Formula; Space group; System; Method; Calculated smallest direct gap [eV]
Ga5NP4; Imm2; (100) surface, 3.7 Å film; DFT-r2SCAN; 2.529
SrPO3F; P21/c; (001) surface, 10.3 Å film; DFT-HSE06; 6.608
Sn5STe4; R-3m; (11-20) surface, 6.6 Å film; DFT-HSE06; 0.588
ordered Cd₀.₆Zn₀.₄S₀.₄Te₀.₆; R3m; (112̄0) face, d_slab = 8.5 Å; DFT-HSE06; 2.353
Tl₄ZrSe₄; C2/m; two-dimensional crystal, layer number N = 1; DFT-HSE06; 1.986
Rb2CaZn2S4; C2/m; (010) surface, 4.0 Å film; DFT-HSE06; 3.496
CsZnI₃; C2/m; (001) face, d_slab = 12.3 Å; DFT-r2SCAN; 3.958
Ra₂PdO₃; Immm; (010) face, d_slab = 8.2 Å; DFT-HSE06; 1.931
BaAuSbTe₃; P2₁/m; (010) face, d_slab = 6.7 Å; DFT-HSE06; 1.186
SrCaCu2P2; P-3m1; (11-20) surface, 6.0 Å film; DFT-r2SCAN; 0.717
GeSi2; I41/amd; (110) surface, 9.6 Å film, hydrogen-capped; optPBE-vdW; 1.409
SrScAgSSe₂; Cmcm; (110) face, d_slab = 11.5 Å; DFT-PBEsol; 1.382
ordered Hg₀.₂₅Zn₀.₇₅S₀.₂₅Se₀.₇₅; Cm; (010) face, d_slab = 8.0 Å; DFT-PBEsol; 1.466
In₂HfCl₂Br₄; C2/m; (001) face, d_slab = 11.9 Å; DFT-HSE06; 3.917
ordered Mg₀.₄Cd₀.₂Zn₀.₄Se; I4̄m2; (100) face, d_slab = 4.1 Å; DFT-HSE06; 3.199
IrSiTe; P2₁/c; (100) face, d_slab = 5.8 Å; TASK; 0.565